Computed values

At the GGA-PBEsol level, NiCo₃Mn₄ (110) (P4/mmm) (6.0 Å thick film) shows a density of states within about 0.2 eV of the Fermi level of 1.143 states/eV per atom, a spin polarisation near the Fermi level of 25.44 % and a largest spin moment on one atom of 3.456 μB. At the GGA-PBEsol level, the (110) surface of LaHfRh2 (P4/mmm) (6.9 Å film) shows a density of states within about 0.2 eV of the Fermi level of 0.726 states/eV per atom. At the r²SCAN level, the neutral Si vacancy (VSi) (next to 1 Ge, 1 Si and 2 Sn) in Si₂GeSn (Imm2) (32-atom cell, chemical potentials of the pure elements) (remark: doubtful: it includes the strain energy of another functional's geometry) shows a formation energy of 1.70 eV. According to rVV10, the neutral H self-interstitial (Hᵢ) in BaP₂O₄H₄ (Ccce) (44-atom simulation cell) has a net spin moment of the cell of 1 μB and a largest spin moment on one atom of 0.101 μB.